Computed values

At the HSE06 on r²SCAN geometries level, a Ga atom (bonded to 4 O at 1.77 to 1.89 Å) in amorphous InGaZnO4 of low density (5.53 g/cm³) (defect-free, quenched sample 3) (remark: such values missed their lab check; a learned potential made the glass) shows a quadrupole coupling C_Q of ⁷¹Ga of -23.5 MHz.